Calculated properties

Al at the Σ9 (114)[1-10] symmetric tilt grain boundary in bcc W (one solute atom per 0.85 nm²) was studied in PBEsol (remark: the same calculation in r2SCAN missed its lab check), where its lowest segregation energy, referenced to a substitutional site in bulk W (negative values favour segregation) equals -0.63 eV.